Computed values

compound, symmetry, theory, incompressibility [GPa]
NaBaV2O5, P4/mmm, r2SCAN, 117
BeCN₂, R3̄m, r2SCAN, 152